Calculations on PaCoGe (space group C2/m, monoclinic) with DFT-r2SCAN yield a volume per atom of 18.2 Å³ per atom.

With DFT-HSE06, we obtain for Cu2SiSe3 (space group Cmc2_1, orthorhombic) a volume per atom of 21.1 Å³ per atom.